ordered InP0.75Sb0.25 (I-42m) by PET-OMat-S (machine-learned potential) -> elastic stiffness constant C44 37.63 GPa, VRH Poisson's ratio 0.267, Vickers hardness (empirical model) 4.244 GPa, polycrystalline longitudinal sound velocity 4.262 km/s, transverse sound velocity vt of the polycrystalline aggregate 2.403 km/s, elastic Debye temperature θD 259.8 K
W2NiAl3 (R-3m) by PET-OMat-S (machine-learned potential) -> elastic stiffness constant C44 101.0 GPa, VRH Poisson's ratio 0.242, polycrystalline longitudinal sound velocity 5.655 km/s, transverse sound velocity vt of the polycrystalline aggregate 3.298 km/s, elastic Debye temperature θD 452.2 K
W3TiCN3 (P4mm) by PET-OMAD-S (machine-learned potential) -> elastic stiffness constant C44 66.30 GPa, VRH Poisson's ratio 0.309, polycrystalline longitudinal sound velocity 5.817 km/s, transverse sound velocity vt of the polycrystalline aggregate 3.055 km/s, elastic Debye temperature θD 468.6 K
intermetallic PtCuAg2 (P4mm) by EAM (force field) (remark: doubtful: it relaxed to a cell whose proportions differ from the given one's by over 8%) -> elastic stiffness constant C44 57.21 GPa, VRH Poisson's ratio 0.343, polycrystalline longitudinal sound velocity 3.775 km/s, transverse sound velocity vt of the polycrystalline aggregate 1.846 km/s, elastic Debye temperature θD 250.2 K
intermetallic TiRu2In (Fm-3m) by LDA -> elastic stiffness constant C44 93.78 GPa, VRH Poisson's ratio 0.350, polycrystalline longitudinal sound velocity 5.709 km/s, transverse sound velocity vt of the polycrystalline aggregate 2.743 km/s, elastic Debye temperature θD 373.6 K
intermetallic Ru3Zn (I4/mmm) by PET-OMat-S (machine-learned potential) -> elastic stiffness constant C44 102.7 GPa, VRH Poisson's ratio 0.375, polycrystalline longitudinal sound velocity 5.364 km/s, transverse sound velocity vt of the polycrystalline aggregate 2.401 km/s, elastic Debye temperature θD 335.8 K
ZrTiPd2Si4 (P4mm) by PET-OMAD-S (machine-learned potential) -> elastic stiffness constant C44 90.49 GPa, VRH Poisson's ratio 0.256, polycrystalline longitudinal sound velocity 6.115 km/s, transverse sound velocity vt of the polycrystalline aggregate 3.500 km/s, elastic Debye temperature θD 467.9 K
Sr2AuAs (strontium gold arsenide) (R3m) by MACE-MPA-0 (machine-learned potential) -> elastic stiffness constant C44 12.27 GPa, VRH Poisson's ratio 0.335, polycrystalline longitudinal sound velocity 3.002 km/s, transverse sound velocity vt of the polycrystalline aggregate 1.496 km/s, elastic Debye temperature θD 155.6 K